Calculated properties

GGA-PBEsol gives tetragonal intermetallic TaTiZnGa (space group I-4m2) a C$_{13}$ of 126.7 GPa, a C$_{33}$ of 196.2 GPa, a C$_{44}$ of 125.7 GPa, a direction-averaged ω$_{p}$ of 4.672 eV, an ω$_{p}$ (basal plane) of 5.226 eV and a bare c-axis plasma frequency ω$_{p}$,c of 3.296 eV.